DFT results

We ran r²SCAN+rVV10 on Cs2PdBr4 [P4/mmm] and found that its band gap change under 1% in-plane tensile strain is 4 meV. We ran r²SCAN+rVV10 on monoclinic ZrTi2S6 [C2/m] and found that its density is 3.42 g/cm³, its formation energy with respect to competing phases is 14 meV atom⁻¹ and its atomization energy per atom is 5.40 eV atom⁻¹. We ran r²SCAN on manganese germanium diphosphide chalcopyrite and found that its electron density-of-states effective mass is 0.78 m_e, its minimum directional electron effective mass is 0.61 m_e, its maximum directional electron effective mass is 1.41 m_e, its energy separation to the next conduction band at the CBM is 0.14 eV, its valence-band DOS effective mass is 3.00 m_e and its hole effective mass in the lightest direction is 0.99 m_e. When orthorhombic ZrTiB2 [Amm2] is calculated with r²SCAN, the heat of formation is -0.77 eV atom⁻¹. We ran Boltzmann equation in r²SCAN on zircon-type neodymium vanadate and found that its off-diagonal share of the lattice thermal conductivity at 300 K from r2SCAN Boltzmann transport is 3 %, its orientationally averaged κ_lat at 300 K from r2SCAN is 9.23 W/m-K, its highest-to-lowest directional ratio of lattice thermal conductivity κl at 300 K obtained by solving the BTE with r2SCAN force constants is 1.33, its κ_lat along the lowest-conductivity axis (T = 300 K, BTE, r²SCAN) is 8.32 W/m-K and its mean relative phonon linewidth at 300 K (r2SCAN) is 1.9 %. We ran HSE on tetragonal K2HgO2 [I4/mmm] and found that its theoretical VBM–CBM gap is 3.37 eV. We ran GGA-PBEsol on trigonal Mg4Hg3P2 [P-3m1] (wavelength: 532, thickness: 10) and found that its lowest of the three principal plasma energies is 2.78 eV, its optical reflectance for 532 nm light is 67 %, its localized surface plasmon resonance quality factor −ε1/ε2 at 532 nm is 0.57, its color coordinate L* is 86, its a* value is 1 and its b* (yellowness/blueness) is 3. When tetragonal CsGaTe2 [I-4m2] is calculated with r²SCAN+rVV10, the total magnetic moment per atom is 0.00 Bohr magnetons per atom. We ran r²SCAN on KSrTaO4 [P4/nmm] and found that its density is 5.91 g/cm³, its formation energy with respect to competing phases is -1 meV atom⁻¹ and its atomization energy per atom is 6.14 eV atom⁻¹. When tetragonal KSrCo2O4 [I-4] is calculated with r²SCAN+U, the density is 4.37 g/cm³ and the formation energy with respect to competing phases is 59 meV atom⁻¹. We ran linear response in PBEsol on cubic MgAl2 [Fd-3m] and found that its λe-ph is 0.46. When L21 LuAu2In is calculated with r²SCAN, the heat of formation is -0.73 eV atom⁻¹.